According to transition-state theory on optB88-vdW//r²SCAN+rVV10, the reaction [C2H2N3]* + Ru(EtCp)2 → EtCp* + [C2H2N3]Ru(EtCp) (Ru(EtCp)2 = bis(ethylcyclopentadienyl)ruthenium) at a full inhibitor layer of 1,2,4-triazole (bound by triazole + NH2* → C2H2N3* + NH3; 3.4 per nm²), less one molecule per cell, on a-Si3N4 with an areal density of 4.3 per nm² for NH2 and 4.3 per nm² for NH (10 Pa gas pressure, 1.16 nm² cell) (remark: not checked against measurements; from a constrained structure, not a true saddle; its edge-sharing tetrahedra may be unusually reactive; one patch of a glass that a learned potential made; the slab has a lower form; with estimated vibrations) has a lg(k/s⁻¹) for the reaction starting from the adsorbed state, 250 °C of -38.5.

According to transition-state theory on optB88-vdW//r²SCAN+rVV10, the reaction [C4H10O3P]* + Mo(PhEt)2 → [C4H10O3P]Mo(PhEt)* + PhEt (Mo(PhEt)2 = bis(ethylbenzene)molybdenum) at a full inhibitor layer of butylphosphonic acid (bound by BuPO3H2 → PC4H10O3* + ½ H2; 5.4 per nm²), less one molecule per cell, on bare W(110) slab (10 Pa gas pressure, 1.48 nm² cell) (remark: not checked against measurements; from a constrained structure, not a true saddle; the reference layer relaxed to a lower form; with estimated vibrations) has a lg(k/s⁻¹) for the reaction starting from the adsorbed state, 250 °C of -18.2.

According to transition-state theory on rev-vdW-DF2//r²SCAN+rVV10, the reaction Mo(NtBu)2(NMe2)2 → Mo(NtBu)(NMe2)2* + NtBu* (Mo(NtBu)2(NMe2)2 = bis(tert-butylimido)bis(dimethylamido)molybdenum) at a full inhibitor layer of pyridine (bound by pyridine → C5H4N* + ½ H2; 4.6 per nm²) on bare Mo(110) (1.54 nm² cell, gas at 10 Pa) (remark: not checked against measurements; from a constrained structure, not a true saddle; the inhibitors move aside, over an unknown barrier; with estimated vibrations) has a lg(k/s⁻¹) for the reaction starting from the adsorbed state, 250 °C of -76.8.

At the transition-state theory on optB88-vdW//r²SCAN+rVV10 level, the reaction BuSH → SBu* + H* (by S-H scission; BuSH = butanethiol) on native oxide of Co metal (wurtzite CoO(0001) model, 5.7 bridging OH groups per nm²) (10 Pa gas pressure, 1.40 nm² cell) (remark: r2SCAN+rVV10 missed its lab check on sticking probabilities; a lower path may exist; an unconfirmed saddle; includes a rearrangement of the surface; this method nearly closes the oxide's gap; with estimated vibrations) shows a lg(k/s⁻¹) for the reaction starting from the adsorbed state, 250 °C of 9.5.

At the transition-state theory on HSE06-D3(BJ)//r²SCAN+rVV10 level, the reaction [C4H9S]* + HfCp(NMe2)3 → NMe2* + [C4H9S]Hf(C5H5)(NMe2)2 (HfCp(NMe2)3 = (cyclopentadienyl)tris(dimethylamido)hafnium) at a full inhibitor layer of butanethiol (bound by BuSH + OH* → C4H9S* + H2O; 3.3 per nm²), less one molecule per cell, on a-HfO2 with a surface OH coverage of 6.7 per nm² (10 Pa gas pressure, 1.19 nm² cell) (remark: not checked against measurements; from a constrained structure, not a true saddle; one patch of a glass that a learned potential made; the constraint may raise the top; the products lie above the transition state; with estimated vibrations) shows a lg(k/s⁻¹) for the reaction starting from the adsorbed state, 250 °C of -1.5.

According to transition-state theory on ωB97M-V//r²SCAN+rVV10, the reaction O-H* + RuCpEt(CO)2 → O-RuEt(CO)2* + CpH (RuCpEt(CO)2 = dicarbonyl(cyclopentadienyl)(ethyl)ruthenium) on a-SiO2 with a surface OH coverage of 4.1 per nm² (10 Pa gas pressure, 1.45 nm² cell) (remark: r2SCAN+rVV10 missed its lab check on sticking probabilities; one patch of a glass that a learned potential made; the adsorbed and transition states count from slightly different forms of the surface; the reference surface relaxed to a lower form; the slab has a lower form; with estimated vibrations) has a lg(k/s⁻¹) for the reaction starting from the adsorbed state, 250 °C of -0.7.

At the transition-state theory on HSE06-D3(BJ)//r²SCAN+rVV10 level, the reaction O-H* + Hf(NMe2)4 → O-Hf(NMe2)3* + HNMe2 (Hf(NMe2)4 = tetrakis(dimethylamido)hafnium) at a full inhibitor layer of butylphosphonic acid (bound by BuPO3H2 + OH* → PC4H10O3* + H2O; 4.7 per nm²), less one molecule per cell, on amorphous Ta2O5 with 4.7 OH per nm² (1.27 nm² cell, gas at 10 Pa) (remark: not checked against measurements; a lower path may exist; from a constrained structure, not a true saddle; one patch of a glass that a learned potential made; the reference layer relaxed to a lower form; the slab has a lower form; with estimated vibrations) shows a lg(k/s⁻¹) for the reaction starting from the adsorbed state, 250 °C of -36.7.

At the transition-state theory on optB88-vdW//r²SCAN+rVV10 level, the reaction Si-H* + aniline → Si-NHPh* + H2 on Si(100)-2×1 fully covered by H–Si–Si–NH2 dimers with the same orientation along the row (10 Pa gas pressure, 1.18 nm² cell) (remark: r2SCAN+rVV10 missed its lab check on sticking probabilities; with estimated vibrations) shows a lg(k/s⁻¹) for the reaction starting from the adsorbed state, 250 °C of -6.5.

At the transition-state theory on rev-vdW-DF2//r²SCAN+rVV10 level, the reaction Ru(tmm)(CO)3 → Ru(tmm)(CO)2* + CO (Ru(tmm)(CO)3 = tricarbonyl(trimethylenemethane)ruthenium) at a full inhibitor layer of 3-hexyne (bound by hexyne + H* → C6H11*; 3.0 per nm²), less one molecule per cell, on hydroxylated m-ZrO2(-111) slab carrying 4.5 bridging OH per nm² (10 Pa gas pressure, 1.33 nm² cell) (remark: not checked against measurements; an unconfirmed saddle; the reference layer relaxed to a lower form; with estimated vibrations) shows a lg(k/s⁻¹) for the reaction starting from the adsorbed state, 250 °C of -6.4.

At the transition-state theory on HSE06-D3(BJ)//r²SCAN+rVV10 level, the reaction O-H* + MoF6 → O-MoF5* + HF at a full inhibitor layer of ethanol (bound by EtOH + OH* → C2H5O* + H2O; 5.4 per nm²) on a-Al2O3 with a surface OH coverage of 7.2 per nm² (10 Pa gas pressure, 1.11 nm² cell) (remark: not checked against measurements; from a constrained structure, not a true saddle; one patch of a glass that a learned potential made; the slab has a lower form; with estimated vibrations) shows a lg(k/s⁻¹) for the reaction starting from the adsorbed state, 400 °C of 8.8.

At the transition-state theory on rev-vdW-DF2//r²SCAN+rVV10 level, the reaction [C4H9S]* + TiCl4 → Cl* + [C4H9S]TiCl3* at a full inhibitor layer of butanethiol (bound by BuSH → C4H9S* + ½ H2; 5.6 per nm²) on bare (100) face of TiN (10 Pa gas pressure, 1.78 nm² cell) (remark: not checked against measurements; a higher saddle may lie on the way; from a constrained structure, not a true saddle; the reference layer relaxed to a lower form; the top may be a constrained point on the way into the layer; with estimated vibrations) shows a lg(k/s⁻¹) for the reaction starting from the adsorbed state, 250 °C of -16.7.

According to transition-state theory on rev-vdW-DF2//r²SCAN+rVV10, the reaction Ru(tmm)(CO)3 → Ru(tmm)(CO)2* + CO* (Ru(tmm)(CO)3 = tricarbonyl(trimethylenemethane)ruthenium) at a full inhibitor layer of ethanethiol (bound by EtSH → C2H5S* + ½ H2; 6.3 per nm²) on bare Ru(0001) slab (10 Pa gas pressure, 1.57 nm² cell) (remark: not checked against measurements; a higher saddle may lie on the way; a spectator ligand has slipped on or left its metal; an unconfirmed saddle; the inhibitors move aside, over an unknown barrier; with estimated vibrations) has a lg(k/s⁻¹) for the reaction starting from the adsorbed state, 250 °C of -12.7.